First-principles data

Compound; Space group; Case; measured; Theory; Result
B1 Ge1 Mn3; Pm-3m; -; -; r2SCAN meta-GGA; "ρ 5.98 g/cc; energy of cohesion 4.03 eV atom⁻¹; N(E_F) 0.469 per eV per atom"
Mg1 Nb2 Ru1 Se6; C2/m; -; -; r2SCAN+rVV10; "ρ 6.11 g/cc; energy relative to competing phases 95 meV per atom; energy of cohesion 4.74 eV atom⁻¹"
Li1 Mg3 Sb3; P2₁/m; -; -; r2SCAN+rVV10; "ρ 3.99 g/cc; energy of cohesion 2.53 eV atom⁻¹; N(E_F) 0.425 per eV per atom"
Ag1 Nb1 O4 Sr1; Cmcm; -; -; r2SCAN meta-GGA; "ρ 5.09 g/cc; energy relative to competing phases 91 meV per atom; energy of cohesion 5.66 eV atom⁻¹"
LaYSiS5; C2/c; -; -; r2SCAN+rVV10; "ρ 3.59 g/cc; energy relative to competing phases 41 meV per atom; energy of cohesion 5.43 eV atom⁻¹"
Mn1 Nb2; I4/mmm; -; -; r2SCAN meta-GGA; "ρ 8.55 g/cc; energy relative to competing phases 82 meV per atom; energy of cohesion 5.30 eV atom⁻¹; N(E_F) 0.47 per eV per atom"
SrSiO3; Pm-3m; -; SrSiO3 (monoclinic, C2/c): density 3.65 g/cm³; r2SCAN meta-GGA; "ρ 5.55 g/cc; energy relative to competing phases 278 meV per atom; energy of cohesion 5.99 eV atom⁻¹"
Ga3SbAs2; I-4m2; -; -; r2SCAN+rVV10; "ρ 5.45 g/cc; energy relative to competing phases 24 meV per atom; energy of cohesion 3.34 eV atom⁻¹"
Ga2 O3 Si1; Cmc2₁; -; -; r2SCAN meta-GGA; "ρ 4.53 g/cc; energy relative to competing phases 186 meV per atom; energy of cohesion 5.06 eV atom⁻¹; N(E_F) 0.14 per eV per atom"
Cu5 Fe1 Ga4 O13 Rh2; P-6m2; -; -; r2SCAN+U+rVV10; "ρ 6.36 g/cc; energy relative to competing phases 46 meV per atom"
SrHf2CoP4; C2/m; -; -; r2SCAN meta-GGA; "ρ 6.65 g/cc; energy relative to competing phases 99 meV per atom; energy of cohesion 5.19 eV atom⁻¹; N(E_F) 0.34 per eV per atom"
Bi1 Mg1 Ni2; P3; spin-paired calculation; -; r2SCAN+rVV10; "ρ 8.48 g/cc; energy of cohesion 3.64 eV atom⁻¹; N(E_F) 1.068 per eV per atom"